DFT results

ordered In0.5Ga0.5N (space group Pmn21) (ε_[010] = -1%, uniaxial) was studied in MACE-MPA-0 (machine-learned potential), where its mean atomic volume equals 13.7 Å^3/atom.
ordered Mg0.75Hg0.25F2 (space group Pmmm) was studied in LDA, where its effective mass of electrons equals 0.64 m₀.